AM05 predicts that O-site Br (next to 4 La) in La₂Zr₂O₇ pyrochlore (1 in 28) has a net spin moment of the cell of 1 μB and a largest spin moment on one atom of 0.209 μB.
r²SCAN gives orthorhombic V₅Co (space group Cmmm, no. 65) a volume of 12.6 Å³/atom.
PBEsol predicts that C-site B (next to 1 Si and 3 Ti) in trigonal Ti₂SiMoC₄ (space group P3m1, no. 156) (1 in 16) has a substitution energy of 1.98 eV.
PBEsol predicts that the (11-20) surface of V3PO7 (space group R3m) (12.0 Å film) has a largest spin moment on one atom of 1.727 μB.
vdW-DF2 gives a sheet of ZrSnSe4 (space group P2/c) (2 layers) an ionization energy of 6.48 eV.
LDA gives a neutral missing Mo atom (site 2 of 2) in orthorhombic VMo₂TaS₈ (space group Pmm2, no. 25) (24-atom cell) (remark: doubtful: the cell, or its vacuum, may be too small for this result) a density of states within about 0.4 eV of the Fermi level of 0.414 states/eV per atom.
optPBE-vdW predicts that N-site O in orthorhombic SrCa₂ZnN (space group Pmmm, no. 47) (1 in 6) has a density of states within about 0.4 eV of the Fermi level of 0.686 states/eV per atom.
PBEsol+D3(BJ) predicts that the monoclinic CuAlSTe (010) surface (space group Cc, no. 9) (11.9 Å film) (remark: doubtful: it includes the strain energy of another functional's geometry) has a surface energy of 0.80 J/m2.